monoclinic YScAlInN₄ (Cm, #8)
functional: LDA
conduction-band effective mass: 0.48 m0

trigonal Cd₃Zn₅S₆Te₂ (P3m1, #156), P incorporated on the S sublattice (site 2 of 6), 1 in 18
functional: r2SCAN+D4
remark: doubtful
M_tot per cell: 0.000 μB
maximum local spin moment: 0.000 μB

cubic Nb₃Co (Pm3̄n, #223)
functional: WC
volume: 15.8 A^3/atom

orthorhombic ordered Sn₀.₁₂₅Ge₀.₂₅Si₀.₆₂₅ (Pmm2, #25)
functional: PBEsol
theoretical max. energy gap near EF: 0.212 eV
theoretical HOMO-LUMO gap: 0.212 eV

tetragonal Hf₂ZrCu₅ (I4/mmm, #139)
functional: BLYP
remark: doubtful: it includes the strain energy of another functional's geometry
ΔHf: -0.12 eV per atom

monoclinic Pb₄SnS₄Se(010) slab (Cm, #8), 6.3 Å film
functional: PBEsol
surface energy: 0.51 J/m2

monoclinic WIrRh(010) slab (P2₁/m, #11), 10.8 Å film
functional: PBEsol
D(E) averaged from about 0.2 eV below to about 0.2 eV above EF: 1.035 states/eV per atom

BaV2F6 (P-31m), neutral H interstitial, 27-atom cell, from the pure elements
functional: HSE06
remark: not the ground state; doubtful: it includes the strain energy of another functional's geometry
formation energy E_f: 1.81 eV

hexagonal Zr₃Ti₃Sn₂Si (P6̄2m, #189), Hf incorporated on the Zr sublattice, 1 in 9
functional: HSE06
D(E) averaged from about 0.4 eV below to about 0.4 eV above EF: 0.329 states/eV per atom

hexagonal Sc₄C₂SbTe(112̄0) slab (P6̄m2, #187), 5.2 Å film
functional: HSE06
D(E) averaged from about 0.2 eV below to about 0.2 eV above EF: 0.265 states/eV per atom

monoclinic TlZnCl₃(001) slab (C2/m, #12), 14.6 Å film
functional: PET-MAD-S 1.6 (machine-learned potential)
surface energy: 0.08 J/m2

monoclinic Rb₂NaLiCu₂As₂ (Pm, #6)
functional: TASK
mh* (harmonic average over directions): 0.505 m0

tetragonal ScMnGe(001) slab (I4/mmm, #139), 13.4 Å film
functional: PBEsol+SOC
total magnetic moment per atom: 0.49 μB/atom

MoPt2Si3 (Pmc21), Ag substituting for Pt (10-fold site), 1 in 8
functional: optPBE-vdW
remark: doubtful: it includes the strain energy of another functional's geometry
substitution energy E_sub: 2.04 eV

rhombohedral La₂Rh₃Ge (R3̄m, #166), In incorporated on the Ge sublattice, 1 in 4
functional: N12
D(E) averaged from about 0.4 eV below to about 0.4 eV above EF: 0.545 states/eV per atom

trigonal Ga₄Al₂P₅As (P3m1, #156), neutral Ga vacancy defect (site 2 of 4), 36-atom cell
functional: r²SCAN
average outward displacement of the defect's nearest neighbors: -0.082 angstrom
greatest distance moved by any host atom: 0.127 angstrom